Simulation summary

SevenNet-l3i5 (machine-learned potential) run on C3 N3 Nb4 Ta2 (No. 164), N-site O (next to 6 Ta), 1 in 12 finished: substitution energy E_sub = -0.77 eV
PBEsol run on Ag1 Ba1 Sb1(100) (No. 109), 4.7 Å film finished: calculated lowest direct bandgap = 0.728 eV
PBEsol run on Ge1 Mg2 O8 Zn4 (No. 139) finished: reciprocal of the direction-averaged inverse hole effective mass = 0.828 m_e, Voigt–Reuss–Hill shear modulus = 76.27 GPa, Hill-averaged Young's modulus = 197.2 GPa, maximum zone-centre vibrational frequency of the computational cell = 587.1 cm^-1, Mg6GeO8–Zn6GeO8 mixing energy (Fm-3m endmembers as reference) = -5.442 meV/atom, ν_H = 0.293
PBEsol run on ZnMoN2 (P63mc), (11-20) surface, 7.2 Å film finished: density of electronic states g(E) within roughly 0.2 eV on either side of the Fermi level = 0.361 states/eV per atom